Computed values

r2SCAN+SOC gives K2 P1 Rb1 S4 in I-42m, tetragonal a hole mass (harmonic mean over directions) of 2.002 m_e.
r²SCAN predicts that PtZr<sub>6</sub>Sb<sub>2</sub> in No. 189 ((11-20) biaxial strain, ε = +1.2%) has a lowest optical phonon at the zone centre (negative if imaginary) of 93.61 cm⁻¹.